crystal & case & theory & remark & transition level above valence band of amorphous Si3N4 (-1/-3) [eV] \\
\hline
N vacancy near the interface of SiO2 on Si3N4 (model 2) & 2.2 Å into the amorphous Si3N4 from interface 2, at a site bonded to 3 Si & TASK & one site in one model; the glass itself may hold the carrier; the defect moves or rebonds away from this site; the same calculation in HSE06 missed its lab check & 3.82 \\